Computed values

Calculations on ordered Ta<sub>0.5</sub>Nb<sub>0.5</sub>Pd<sub>2</sub> (Cmmm, No. 65) with PBEsol yield a volume of 15.6 Å3/atom. Calculations on PdPt<sub>7</sub>Sn (Imm2, No. 44) with r²SCAN yield a density of states within about 0.2 eV of the Fermi energy of 0.997 states/eV per atom.